DFT results

Q: What does r²SCAN give for an In atom (bonded to 6 O; to 5 O without the defect; 2.80 Å from the defect) at interstitial H (charge -1; as a hydroxyl; nearest metals Zn at 2.4 Å, Zn at 2.7 Å, In at 2.7 Å, In at 2.7 Å and In at 2.8 Å) in amorphous In-Ga-Zn-O (In:Ga:Zn = 1:3:6) (remark: not checked against measurements; a learned potential made the glass; metals trap two of the electrons, and in HSE06 such forms are almost never as stable as charge +1; includes a lasting rearrangement of the glass; without the cell's charged background, about 0.2 eV higher per unit of positive charge; with the core hole its sign may differ)?
A: The initial-state ΔBE(In 1s) vs. the In mean in the defect-free film is -0.02 eV and the initial-state In 1s core-level binding energy shift relative to the same atom in the defect-free structure is 0.03 eV.

Q: What does r²SCAN give for an In atom (with a share of the trapped electrons; neighbours O at 2.15, 2.15 and 2.22 Å; nearest metal Zn at 2.67 Å; 3.53 Å from the defect) at interstitial H (charge -1; as a hydroxyl; nearest metals Zn at 2.4 Å, In at 2.5 Å, Zn at 2.5 Å, Zn at 2.9 Å and Ga at 3.1 Å) in low-density amorphous InGaZnO4 (4.75 g/cm³) (remark: not checked against measurements; a learned potential made the glass; metals trap two of the electrons, and in HSE06 such forms are almost never as stable as charge +1; without the cell's charged background, about 0.2 eV higher per unit of positive charge; with the core hole its sign may differ)?
A: The initial-state ΔBE(In 1s) vs. the In mean in the defect-free film is 0.24 eV and the initial-state In 1s core-level binding energy shift relative to the same atom in the defect-free structure is 0.45 eV.

Task: estimate the r²SCAN result for an In atom (bonded to 5 O and 1 H; to 5 O without the defect; 1.90 Å from the defect) at an O vacancy holding two H (charge 0; as two H on metals; the missing O was bonded to 3 In; nearest metals In at 2.0 Å, In at 2.3 Å, In at 2.8 Å, Zn at 3.5 Å and Zn at 3.6 Å) in a-In-Zn-O (cation ratio In:Zn = 1:5) (remark: not checked against measurements; a learned potential made the glass; with the core hole its sign may differ).
Answer: initial-state ΔBE(In 1s) vs. the In mean in the defect-free film -0.01 eV and initial-state In 1s core-level binding energy shift relative to the same atom in the defect-free structure 0.04 eV

Task: estimate the r²SCAN result for an In atom (bonded to 6 O; to 5 O without the defect; 3.78 Å from the defect) at an O vacancy (charge +2; the missing O was bonded to 2 In, 1 Ga and 1 Zn; nearest metals Zn at 2.1 Å, In at 2.4 Å, Ga at 2.5 Å, In at 2.7 Å and Zn at 3.3 Å) in amorphous In-Ga-Zn oxide (In:Ga:Zn = 3:1:1) (remark: not checked against measurements; a learned potential made the glass; includes a lasting rearrangement of the glass; without the cell's charged background, about 0.2 eV higher per unit of positive charge; with the core hole its sign may differ).
Answer: initial-state ΔBE(In 1s) vs. the In mean in the defect-free film -0.01 eV and initial-state In 1s core-level binding energy shift relative to the same atom in the defect-free structure 0.17 eV

Task: estimate the r²SCAN result for an In atom (bonded to 6 O; 3.01 Å from the defect) at interstitial H (charge -1; as a hydroxyl; nearest metals Ga at 2.3 Å, Zn at 2.5 Å, Ga at 2.6 Å, In at 2.8 Å and In at 2.8 Å) in amorphous In-Ga-Zn oxide (In:Ga:Zn = 3:2:1) (remark: not checked against measurements; a learned potential made the glass; metals trap two of the electrons, and in HSE06 such forms are almost never as stable as charge +1; includes a lasting rearrangement of the glass; without the cell's charged background, about 0.2 eV higher per unit of positive charge; with the core hole its sign may differ).
Answer: initial-state ΔBE(In 1s) vs. the In mean in the defect-free film -0.18 eV and initial-state In 1s core-level binding energy shift relative to the same atom in the defect-free structure 0.15 eV

Q: What does r²SCAN give for an In atom (bonded to 5 O; 3.61 Å from the defect) at an O vacancy holding two H (charge 0; as two H on metals; the missing O was bonded to 2 In and 2 Zn; nearest metals Zn at 1.9 Å, In at 2.1 Å, In at 2.2 Å, Zn at 3.0 Å and Zn at 3.3 Å) in a-In-Zn-O (cation ratio In:Zn = 1:2) (remark: not checked against measurements; a learned potential made the glass; with the core hole its sign may differ)?
A: The initial-state ΔBE(In 1s) vs. the In mean in the defect-free film is -0.05 eV and the initial-state In 1s core-level binding energy shift relative to the same atom in the defect-free structure is -0.20 eV.

Task: estimate the r²SCAN result for an In atom (bonded to 5 O; 3.56 Å from the defect) at interstitial H (charge -1; as H on metal; nearest metals In at 1.8 Å, In at 2.1 Å, Ga at 2.9 Å, In at 3.6 Å and In at 3.7 Å) in amorphous In-Ga-Zn-O (In:Ga:Zn = 10:1:1) (remark: not checked against measurements; a learned potential made the glass; usually not the lowest form at this charge; without the cell's charged background, about 0.2 eV higher per unit of positive charge; with the core hole its sign may differ).
Answer: initial-state ΔBE(In 1s) vs. the In mean in the defect-free film 0.17 eV and initial-state In 1s core-level binding energy shift relative to the same atom in the defect-free structure 0.07 eV

Q: What does r²SCAN give for an In atom (bonded to 5 O and 1 H; to 6 O without the defect; 1.80 Å from the defect) at an O vacancy holding two H (charge 0; as two H on metals; the missing O was bonded to 3 In and 1 Zn; nearest metals In at 2.1 Å, Zn at 2.1 Å, In at 2.2 Å, In at 2.6 Å and Zn at 2.9 Å) in a-In-Zn-O (cation ratio In:Zn = 1:3) (remark: not checked against measurements; a learned potential made the glass; with the core hole its sign may differ)?
A: The initial-state ΔBE(In 1s) vs. the In mean in the defect-free film is -0.02 eV and the initial-state In 1s core-level binding energy shift relative to the same atom in the defect-free structure is 0.10 eV.

Task: estimate the r²SCAN result for an In atom (bonded to 6 O; 3.49 Å from the defect) at interstitial H (charge -1; as a hydroxyl; nearest metals In at 2.6 Å, Zn at 2.6 Å, In at 2.6 Å, Zn at 2.7 Å and In at 2.9 Å) in amorphous In-Zn oxide (In:Zn = 1:1) (remark: not checked against measurements; a learned potential made the glass; it may ionize in a larger cell; metals trap two of the electrons, and in HSE06 such forms are almost never as stable as charge +1; without the cell's charged background, about 0.2 eV higher per unit of positive charge; with the core hole its sign may differ).
Answer: initial-state ΔBE(In 1s) vs. the In mean in the defect-free film -0.09 eV and initial-state In 1s core-level binding energy shift relative to the same atom in the defect-free structure 0.10 eV

Task: estimate the r²SCAN result for an In atom (bonded to 6 O; 2.66 Å from the defect) at interstitial H (charge -1; as a hydroxyl; nearest metals In at 2.6 Å, In at 2.7 Å, In at 2.7 Å, In at 2.8 Å and In at 2.9 Å) in amorphous form of In2O3 (remark: not checked against measurements; a learned potential made the glass; it may ionize in a larger cell; metals trap two of the electrons, and in HSE06 such forms are almost never as stable as charge +1; without the cell's charged background, about 0.2 eV higher per unit of positive charge; with the core hole its sign may differ).
Answer: initial-state ΔBE(In 1s) vs. the In mean in the defect-free film 0.30 eV and initial-state In 1s core-level binding energy shift relative to the same atom in the defect-free structure 0.26 eV

Task: estimate the r²SCAN result for an In atom (bonded to 5 O; 3.87 Å from the defect) at interstitial H (charge -1; as H on metal; nearest metals Zn at 1.5 Å, Ga at 2.1 Å, In at 2.6 Å, In at 3.2 Å and Ga at 3.5 Å) in amorphous In-Ga-Zn-O (In:Ga:Zn = 2:1:1) (remark: not checked against measurements; a learned potential made the glass; usually not the lowest form at this charge; without the cell's charged background, about 0.2 eV higher per unit of positive charge; with the core hole its sign may differ).
Answer: initial-state ΔBE(In 1s) vs. the In mean in the defect-free film -0.06 eV and initial-state In 1s core-level binding energy shift relative to the same atom in the defect-free structure 0.06 eV

Q: What does r²SCAN give for an In atom (bonded to 5 O; to 6 O without the defect; 2.30 Å from the defect) at an O vacancy (charge +2; the missing O was bonded to 4 In; nearest metals In at 2.3 Å, In at 2.3 Å, In at 2.6 Å, In at 2.6 Å and In at 3.3 Å) in amorphous In-Ga-Zn-O (In:Ga:Zn = 4:2:3) (remark: not checked against measurements; a learned potential made the glass; without the cell's charged background, about 0.2 eV higher per unit of positive charge; with the core hole its sign may differ)?
A: The initial-state ΔBE(In 1s) vs. the In mean in the defect-free film is -0.29 eV and the initial-state In 1s core-level binding energy shift relative to the same atom in the defect-free structure is 0.46 eV.

Task: estimate the r²SCAN result for an In atom (neighbours O at 2.11, 2.18, 2.18, 2.39, 2.40 and 2.44 Å; nearest metal Zn at 3.06 Å; 2.57 Å from the defect) at an O vacancy (charge +2; the missing O was bonded to 2 In, 1 Ga and 1 Zn; nearest metals Ga at 2.1 Å, Zn at 2.4 Å, In at 2.4 Å, In at 2.6 Å and Ga at 3.2 Å) in amorphous In-Ga-Zn oxide (In:Ga:Zn = 2:1:2) (remark: not checked against measurements; a learned potential made the glass; without the cell's charged background, about 0.2 eV higher per unit of positive charge; with the core hole its sign may differ).
Answer: initial-state ΔBE(In 1s) vs. the In mean in the defect-free film 0.96 eV and initial-state In 1s core-level binding energy shift relative to the same atom in the defect-free structure 0.49 eV

Task: estimate the r²SCAN result for an In atom (bonded to 6 O; 3.89 Å from the defect) at an O vacancy holding one H (charge -1; as H on metal; the missing O was bonded to 2 In and 2 Ga; nearest metals Ga at 2.0 Å, In at 2.2 Å, In at 2.4 Å, Ga at 2.5 Å and Ga at 3.3 Å) in a-In-Ga-O (cation ratio In:Ga = 3:1) (remark: not checked against measurements; a learned potential made the glass; it may ionize in a larger cell; metals trap two of the electrons, and in HSE06 such forms are almost never as stable as charge +1; includes a lasting rearrangement of the glass; without the cell's charged background, about 0.2 eV higher per unit of positive charge; with the core hole its sign may differ).
Answer: initial-state ΔBE(In 1s) vs. the In mean in the defect-free film -0.10 eV and initial-state In 1s core-level binding energy shift relative to the same atom in the defect-free structure 0.20 eV

Q: What does r²SCAN give for an In atom (bonded to 5 O and 1 H; to 5 O without the defect; 1.95 Å from the defect) at an O vacancy holding one H (charge -1; as H on metal; the missing O was bonded to 3 In and 1 Zn; nearest metals Ga at 1.7 Å, In at 1.7 Å, In at 2.5 Å, In at 2.9 Å and Zn at 3.2 Å) in amorphous In-Ga-Zn-O (In:Ga:Zn = 4:1:1) (remark: not checked against measurements; a learned potential made the glass; metals trap two of the electrons, and in HSE06 such forms are almost never as stable as charge +1; without the cell's charged background, about 0.2 eV higher per unit of positive charge; with the core hole its sign may differ)?
A: The initial-state ΔBE(In 1s) vs. the In mean in the defect-free film is 0.14 eV and the initial-state In 1s core-level binding energy shift relative to the same atom in the defect-free structure is 0.22 eV.

Task: estimate the r²SCAN result for an In atom (bonded to 5 O; 3.94 Å from the defect) at interstitial H (charge -1; as a hydroxyl; nearest metals In at 2.6 Å, In at 2.7 Å, In at 2.8 Å, In at 2.9 Å and In at 2.9 Å) in a-In-Zn-O (cation ratio In:Zn = 5:1) (remark: not checked against measurements; a learned potential made the glass; it may ionize in a larger cell; metals trap two of the electrons, and in HSE06 such forms are almost never as stable as charge +1; includes a lasting rearrangement of the glass; without the cell's charged background, about 0.2 eV higher per unit of positive charge; with the core hole its sign may differ).
Answer: initial-state ΔBE(In 1s) vs. the In mean in the defect-free film -0.27 eV and initial-state In 1s core-level binding energy shift relative to the same atom in the defect-free structure -0.29 eV

Q: What does r²SCAN give for an In atom (bonded to 5 O; 3.35 Å from the defect) at an O vacancy holding one H (charge +1; as H on metal; the missing O was bonded to 3 In; nearest metals In at 2.0 Å, In at 2.3 Å, In at 2.5 Å, Zn at 3.6 Å and In at 3.7 Å) in amorphous In-Ga-Zn-O (In:Ga:Zn = 3:1:2) (remark: not checked against measurements; a learned potential made the glass; without the cell's charged background, about 0.2 eV higher per unit of positive charge; with the core hole its sign may differ)?
A: The initial-state ΔBE(In 1s) vs. the In mean in the defect-free film is 0.20 eV and the initial-state In 1s core-level binding energy shift relative to the same atom in the defect-free structure is 0.21 eV.

Task: estimate the r²SCAN result for an In atom (neighbours O at 2.04, 2.05, 2.20, 2.24 and 2.34 Å; nearest metal In at 3.21 Å; 2.52 Å from the defect) at an O vacancy (charge +2; the missing O was bonded to 2 In and 2 Zn; nearest metals Zn at 2.5 Å, Zn at 2.5 Å, In at 2.5 Å, In at 3.0 Å and Zn at 3.1 Å) in amorphous In-Ga-Zn-O (In:Ga:Zn = 2:1:3) (remark: not checked against measurements; a learned potential made the glass; without the cell's charged background, about 0.2 eV higher per unit of positive charge; with the core hole its sign may differ).
Answer: initial-state ΔBE(In 1s) vs. the In mean in the defect-free film 0.59 eV and initial-state In 1s core-level binding energy shift relative to the same atom in the defect-free structure 0.68 eV

Q: What does r²SCAN give for an In atom (bonded to 6 O; 3.71 Å from the defect) at interstitial H (charge -1; as H on metal; nearest metals In at 1.9 Å, In at 2.0 Å, In at 2.4 Å, Ga at 2.7 Å and Ga at 3.2 Å) in a-In-Ga-O (cation ratio In:Ga = 2:1) (remark: not checked against measurements; a learned potential made the glass; usually not the lowest form at this charge; without the cell's charged background, about 0.2 eV higher per unit of positive charge; with the core hole its sign may differ)?
A: The initial-state ΔBE(In 1s) vs. the In mean in the defect-free film is -0.41 eV and the initial-state In 1s core-level binding energy shift relative to the same atom in the defect-free structure is -0.08 eV.